Simulation summary

1. Ga3PO7 [R3m]: GW (G0W0@PBE) theoretical band gap 6.14 eV
2. MgZnO2 [No. 156], Mn-for-Zn substitution (MnZn) (site 3 of 3), 11.1% Mn doping: HSE06 hybrid DFT theoretical gap between filled and empty levels 2.204 eV, net spin moment of the cell 5 μB, largest spin moment on one atom 4.023 μB
3. (11-20)-oriented W2MoN3 surface [No. 187], slab thickness = 7.1 Å: GGA-PBEsol surface energy 2.20 J/m²
4. Ru2Ni [No. 164], Co-for-Ru substitution (CoRu), 5.56% Co doping: GGA-PBEsol lattice constant a 2.619 Å, lattice constant c 6.283 Å, mean distance from the doped site to its 12 nearest neighbours 2.583 Å, change in volume per atom -1.027 %
5. Mn2CuSn [No. 40]: PET-OMat-S (machine-learned potential) bulk modulus 67 GPa
6. SnPtSe4 [No. 10]: DFT-LDA (remark: doubtful) density of states within about 0.2 eV of the Fermi level 0.079 states/eV per atom
7. CdZnAs4 [No. 22], Ge-for-As substitution (GeAs), 1 out of 16: r2SCAN meta-GGA lattice constant a 4.558 Å, lattice constant b 10.87 Å, lattice constant c 11.34 Å, mean distance from the doped site to its 4 nearest neighbours 2.537 Å, change in volume per atom 0.157 %
8. YPtSb [F-43m], neutral Y interstitial, 48-atom cell: GGA-PBE (remark: doubtful: the moment doesn't fit the electron count, so bands are partly filled on this k-mesh) net spin moment of the cell 0.720 μB, largest spin moment on one atom 0.139 μB
9. W2MoS4Se2, Sb-for-Se substitution (SbSe) (next to 2 Mo and 1 W) in a sheet, 1 out of 6: GGA-PBEsol substitution energy 2.16 eV
10. TaMoSSe3 [P3m1], As substituting for Se (site 2 of 3), under +1% of biaxial strain in the (0001) plane, 16.7% As: PBE+D3(BJ) density of states within about 0.4 eV of the Fermi level 0.480 states/eV per atom
11. Ru3Co4 [C2/m], (100) surface, 8.2 Å film: PET-OMat-S (machine-learned potential) surface energy 2.43 J/m²
12. InPN2 [No. 156], nanosheet, 4L: DFT-LDA theoretical band gap 0.00 eV
13. In5GaPAs5 [No. 156], S-for-As substitution (SAs) (site 2 of 5), 1 out of 15: SevenNet-0 (machine-learned potential) substitution energy -0.38 eV
14. Ba3Si4 [P42/mnm], La substituting for Ba (site 2 of 3), 1 in 12: revPBE (remark: doubtful: it includes the strain energy of another functional's geometry) substitution energy -0.54 eV
15. Mo4ReS10 [No. 8], nanosheet, 1 monolayer: PBE+D3(BJ) cleavage energy 0.56 J/m²
16. (010)-oriented HfTi surface [No. 8], slab thickness = 9.2 Å: GGA-PBEsol surface energy 1.99 J/m²